Computed values

[r2SCAN+rVV10] SiOCH, modeled as methylated amorphous SiO₂ with 2.8 Si-CH₃ and 1.4 OH per nm², reaction O-H* + Ru(C6H6)(chd) → O-Ru(C6H6)(chd·H)* (Ru(C6H6)(chd) = (benzene)(1,3-cyclohexadiene)ruthenium) at a full inhibitor layer of bis(dimethylamino)dimethylsilane (bound by SiMe2(NMe2)2 + H* → SiC4H12N* + C2H7N; 0.7 per nm²), 1.45 nm² cell (remark: a spectator ligand has slipped on or left its metal; one patch of a glass that a learned potential made; the slab may have a lower form): QTAIM charge of the reacting O atom at the transition state = -1.47 e, QTAIM charge of the reacting H atom at the transition state = 0.31 e, QTAIM charge of the reacting Ru atom at the transition state = 0.77 e, QTAIM charge of the reacting C atom at the transition state = -0.17 e